DFT results

ordered Ta0.5Nb0.5 (space group No. 67) by r²SCAN+SOC → ΔEf 0.00 eV per atom
ordered Mg0.2Cd0.8O (space group No. 82) by PBEsol → C33 122.0 GPa, C44 35.16 GPa, polycrystalline Poisson's ratio ν (Hill average) 0.409, longitudinal acoustic velocity (polycrystalline average) 4.724 km s⁻¹, polycrystalline transverse sound velocity 1.850 km s⁻¹, Debye temperature from elastic wave velocities 252.3 K
GaCdZnNaO4 (space group No. 82) by LDA (VWN) (remark: doubtful: it includes the strain energy of another functional's geometry) → energy of mixing ΔE_mix (reference states: NaCd2GaO4 and NaZn2GaO4, both in space group I-42m) -6.889 meV per atom
ordered Zn1.5Hg0.5WO4 (space group No. 1), -1.2% strain applied along the [001] axis by r²SCAN → d_max from Hg to its first coordination shell 2.432 Å, average Poisson strain 0.297 %
PdRhYLa (space group No. 38) by r²SCAN → density of electronic states g(E) within roughly 0.2 eV on either side of the Fermi level 0.587 states/eV per atom, mean magnitude of the group velocity on the Fermi surface 4.482 10⁵ m/s, isotropically averaged Drude plasma energy 3.998 eV, directionally averaged resistivity–mean free path product 15.21 10⁻¹⁶ Ω m²
Ti3ZrHf2N6 (space group No. 12), external pressure of 9 GPa by PET-OMat-S (machine-learned potential) → lowest optical phonon frequency at Γ (imaginary shown as negative) 98.16 1/cm
AlCd2AgTe4 (space group No. 121) by LDA → me* 0.07 mₑ
Pd2LaSrSb2 (space group No. 164) by AM05 → ΔEf -1.01 eV per atom
HfNi2Ga (space group Fm-3m), on the lattice of TiNi2Ga by HSE06 → calculated bandgap 0.00 eV
TiCs2Br4Cl2 (space group No. 139) by r²SCAN → volumetric mass density 3.834 g/cm^3, average distance from each atom to its closest neighbor 2.747 Å, unit cell dimension a 7.541 Å, c-axis lattice parameter 10.73 Å, avg. NN distance at the Cs site (12 neighbors) 3.785 Å
IrAsTe (space group No. 31), +2% (100) biaxial strain, out-of-plane dimension fixed by r²SCAN → lowest optical phonon frequency at Γ (imaginary shown as negative) 96.84 1/cm
VCrB2 (space group Amm2), at 2.5 GPa by r²SCAN → d_max from V to its first coordination shell 2.267 Å, relative volume variation -0.813 %
InBiS (space group P21/m) by PBEsol → volumetric mass density 6.881 g/cm^3, average distance from each atom to its closest neighbor 2.657 Å, unit cell dimension a 4.861 Å, b 4.088 Å, c-axis lattice parameter 8.668 Å, lattice angle β of the conventional cell 94.25 °
MgLi2SiTe4 (space group I-42m), -2% uniaxial strain along [100] by LDA → strain energy 0.732 meV per atom, uniaxial tensile stress (negative in compression) -0.388 GPa
PbCd2S3 (space group Imm2), +4.5% uniaxial strain along [001], other dimensions held by MACE-MPA-0 (machine-learned potential) → strain energy 8.675 meV per atom, uniaxial tensile stress (negative in compression) 2.114 GPa
wurtzite cadmium sulfide (space group No. 186), +1% strain applied along the [0001] axis by AM05 (remark: doubtful) → static relative permittivity 9.7 [measured: unstrained CdS (P63mc): static permittivity 9.02 (300 K, for shear acoustic mode)]
Al6PAs5 (space group No. 21), -1.5% isotropic strain within the (001) plane by OFR2 → volume per atom 22.0 A^3/atom
VHfSi2O7 (space group No. 5), external pressure of 1.5 GPa by HSE06 → unit cell dimension a 6.510 Å, b 8.490 Å, c-axis lattice parameter 4.702 Å, volumetric mass density 5.196 g/cm^3, average distance from each atom to its closest neighbor 1.704 Å, shortest Si–neighbor distance in the first coordination shell 1.599 Å
Al2InP2Sb (space group No. 156) by r²SCAN → volume per atom 24.8 A^3/atom
Ta4WNb (space group P4/mmm) by SCAN → density of electronic states g(E) within roughly 0.2 eV on either side of the Fermi level 1.132 states/eV per atom
AgNCO (space group P21/m), +1% biaxial strain in the (001) plane by r²SCAN+D3(BJ) → calculated bandgap 3.35 eV
ordered Ga0.8Al0.2As0.6Sb0.4 (space group No. 160), -1.2% isotropic strain within the (10-10) plane by HSE06 → calculated bandgap 0.41 eV
ZnCoRhV (space group No. 119), external pressure of 20 GPa by PBEsol → volume per atom 11.4 A^3/atom
ordered TiPtSn0.5Si0.5 (space group No. 115) by PBEsol+DMFT → maximum PM-phase persistent d-shell moment 0.026 μ_B, maximum equal-time d-shell moment 1.603 μ_B
CuMn2Y (space group No. 160) by r²SCAN → density of electronic states g(E) within roughly 0.2 eV on either side of the Fermi level 0.415 states/eV per atom, mean magnitude of the group velocity on the Fermi surface 1.934 10⁵ m/s
Hf3CuN4 (space group No. 221) by PBEsol → ΔEf -1.47 eV per atom
ordered Rb2NaP0.5As0.5 (space group No. 187), at the lattice parameters of K4Na2PAs by r²SCAN → lowest optical phonon frequency at Γ (imaginary shown as negative) 52.10 1/cm
InTiSi (space group No. 63) by r²SCAN → volume per atom 17.4 A^3/atom
ordered MgS0.5Se0.5 (space group No. 166), +0.5% isotropic strain within the (0001) plane by r²SCAN → lowest optical phonon frequency at Γ (imaginary shown as negative) 135.6 1/cm, orientation-averaged phonon thermal conductivity at 300 K 5.306 W/(m·K), κL (⊥ c, 300 K) 5.332 W/(m·K), c-axis κ_lat at 300 K 5.253 W/(m·K), Tr(κL)/3 at 300 K with zero isotopic mass variance 5.447 W/(m·K)
ZnCs4As2 (space group No. 166) by LDA → me* 0.26 mₑ
Ta2BaK2O7 (space group No. 139) by MACE-MPA-0 (machine-learned potential) → G_Hill 54.42 GPa, VRH Young's modulus 137.4 GPa, C11 246.6 GPa, C12 50.65 GPa, C13 48.35 GPa, C33 124.6 GPa
InCd2AgS4 (space group No. 121), external pressure of 1.5 GPa by HSE06 → volume per atom 24.6 A^3/atom